Simulation summary

According to r2SCAN+rVV10, anti-Ruddlesden–Popper Ca$_4$Bi$_2$O has a basal-plane hole effective mass of 0.31 m0 and a c-axis hole mass m$_h$,c of 0.61 m0. At the r2SCAN+rVV10 level, KSnP (P63mc) shows a basal-plane hole effective mass of 2.5 m0 and a c-axis hole mass m$_h$,c of 0.19 m0. According to r2SCAN+rVV10, C$_{12}$H$_8$CdN$_8$S$_2$ (P$\bar{1}$) has a m* of holes at 15° from the a-axis of 0.93 m0 and a hole effective mass at 17° from the normal to the ac plane of 3.9 m0. At the r2SCAN+rVV10 level, NpO$_2$(CO$_3$) (Imm2) shows a m$_h$* (∥ a) of 16 m0 and a c-axis hole mass m$_h$,c of 23 m0.